isolated Rh atom on pristine Pnma-NiSi(010) (b < a, c) by transition-state theory on RPBE with r²SCAN+rVV10's prefactor (remark: the same calculation in r2SCAN+rVV10 missed its lab check on barriers; probably depends on the cell's size; the thin slab distorts; the surface is metastable, as it has a lower form) => rate per path of hopping in the easiest direction (25 °C) 5.5e-07 s⁻¹, rate per path of hopping in the easiest direction (100 °C) 0.0035 s⁻¹, rate per path of hopping in the easiest direction (250 °C) 75 s⁻¹, rate per path of hopping in the easiest direction (400 °C) 19000 s⁻¹
amorphous oxide with a metal composition of In:Ga:Zn = 5:1:6, In atom (neighbours O at 2.05, 2.14, 2.26 and 2.33 Å; nearest metal Zn at 2.76 Å; 2.83 Å from the defect) with the most spin in its sphere at an O vacancy holding one H (charge 0; as H on metal; the missing O was bonded to 3 In and 1 Zn; nearest metals Zn at 1.9 Å, In at 2.5 Å, Zn at 2.6 Å, In at 2.6 Å and In at 2.8 Å) by r²SCAN (remark: not checked against measurements; a learned potential made the glass; the structure isn't a minimum in HSE06; it may ionize in a larger cell; this method's Ga and In couplings were 30 to 70% too small in two measured radicals; the isotropic part lacks core polarization; this form is never the stable one in HSE06) => isotropic ¹¹⁵In hyperfine coupling 2827 MHz, principal ¹¹⁵In hyperfine value (smallest in size) 2785 MHz, principal ¹¹⁵In hyperfine value (middle in size) 2786 MHz, principal ¹¹⁵In hyperfine value (largest in size) 2909 MHz
neutral Rb atom interacting with a neutral Xe atom in vacuum, ΔE = E_pair − ΣE_atom, lowest electronic state identified by scalar-relativistic Hartree-Fock (remark: not checked against measurements) => interaction energy (0.3 Å apart) 11579.1 eV, interaction energy (0.35 Å apart) 7928.6 eV, interaction energy (0.4 Å apart) 5456.0 eV, interaction energy (0.45 Å apart) 3890.0 eV, interaction energy (0.5 Å apart) 2878.6 eV, interaction energy (0.6 Å apart) 1688.4 eV
monoclinic HfO2 (space group P21/c), Ti on Hf's site, in its lowest form at each charge by HSE06 (remark: the supercell may bias an open shell's anisotropy; not checked against measurements) => transition level above the valence band top at a hydrostatic volume change of -1.5% (0/-1) 3.804 eV, transition level above the valence band top at a hydrostatic volume change of +1.5% (0/-1) 3.662 eV, transition level above the valence band top at -2% biaxial strain in the (001) plane (0/-1) 3.962 eV, transition level above the valence band top at +2% biaxial strain in the (001) plane (0/-1) 3.555 eV, transition level above the valence band top at -1% strain under uniaxial stress along [100] (0/-1) 3.781 eV, transition level above the valence band top at +1% strain under uniaxial stress along [100] (0/-1) 3.660 eV
bare (100) face of TiN, reaction [CH3O]* + Ru(dmbd)(CO)3 → [CH3O]Ru(dmbd)(CO)2* + CO (Ru(dmbd)(CO)3 = tricarbonyl(2,3-dimethylbutadiene)ruthenium) at a full inhibitor layer of trimethoxy(propyl)silane (bound by Si(nPr)(OMe)3 → SiC5H13O2* + CH3O*; 1.7 per nm²), less one molecule per cell,, 1.78 nm² supercell, gas pressure 10 Pa by transition-state theory on r²SCAN+rVV10 (remark: not checked against measurements; from a constrained structure, not a true saddle; its electronic state is in doubt; the constraint may raise the top; with estimated vibrations) => log10 of the prefactor of the reaction from the adsorbed state in s⁻¹ (250 °C) 13.1, log10 of the rate constant of the reaction from the adsorbed state in s⁻¹ (250 °C) -13.5
silicon–chlorine bond scission in SiCl(OH)2-Cl on reaction with OH⁻ under aqueous conditions, 3 additional explicit water molecules, 1 M etchant, direct pathway without adduct formation by r²SCAN-D4/SMD//B3LYP-D4 (remark: this method missed its lab check) => Gibbs energy of the reactant complex relative to the separated reactants (25 °C) -45.2 kJ/mol, Gibbs energy of the transition state relative to the separated reactants (Si-O forms, Si-Cl breaks and 3 H transfers, 25 °C) 7.9 kJ/mol, Gibbs energy of the product complex relative to the separated reactants (25 °C) -132.0 kJ/mol
gaseous Ti(iPr)Cl3⁻, doublet, anion of: trichloro(isopropyl)titanium by ωB97X-D3(BJ) => largest Cl-Ti-Cl angle 116 degrees
ruthenium monosilicide (RuSi) (space group Pm-3m), (100) surface plane, outer planes as cut: Ru/Si/Ru/Si at depths of 0.0/1.5/2.9/4.4 Å by r²SCAN+rVV10//rev-vdW-DF2 (remark: not checked against measurements) => work function 4.34 eV
amorphous Ga-Zn oxide (Ga:Zn = 5:1), O atom (bonded to 2 Ga and 1 Zn at 1.88 to 1.99 Å), defect-free, quenched sample 2 by LAK on r²SCAN geometries (remark: such values missed their lab check; a learned potential made the glass) => quadrupole coupling C_Q of ¹⁷O 2.77 MHz
the reaction CH3C(C)C(CH)CH3* + O* → CH3C(C)C(C)CH3* + OH* on Ru(0001) by optB88-vdW//rev-vdW-DF2 (remark: not checked against measurements) => reaction energy (each species adsorbed separately) 0.46 eV
single Pd adatom on 1 ML pseudomorphic Pd/Mo(110) by RPBE (remark: not checked against measurements; the added element's arrangement is assumed) => hopping diffusion barrier in the easiest direction 0.264 eV
β-Si3N4 (space group P63/m), vacancy of Si next to interstitial O, charge -3, spin 1/2, about Cs symmetry, nucleus: N with 1 O at 1.33 Å and 2 Si at 1.75 Å, 1.33 Å from the atom with the most spin by HSE06 => isotropic ¹⁴N hyperfine coupling a 22.4 MHz, axial ¹⁴N hyperfine coupling b (A∥ = a + 2b) 14.7 MHz, quadrupole coupling eQVzz/h of ¹⁴N 4.09 MHz, field-gradient asymmetry η 0.15, net spin on the atom (in its Voronoi cell) 0.275 electrons, net s spin on the atom (in its PAW sphere) 0.010 electrons